V_O–N complex near the a-HfO2/a-In3GaZn2O8 interface, a-In3GaZn2O8 side of interface 1, d = 6.4 Å | TASK (remark: one site in one model; a metastable level in HSE06; the glass itself may hold the carrier; the defect moves or rebonds away from this site; includes a wider rearrangement of the stack; its depth differs with its charge; the same calculation in HSE06 missed its lab check) | transition level above valence band of amorphous In3GaZn2O8 (+4/+3): 0.07 eV